Computed values

ScHfSb in I4/mmm / r2SCAN meta-GGA / Sb 5p orbital occupancy per atom 3.8 / Sb 5p-band center vs. EF (occupied states) -3.53 eV
Na4CaH6 in Cmcm / r2SCAN meta-GGA / splitting of the top two valence bands 0.00 eV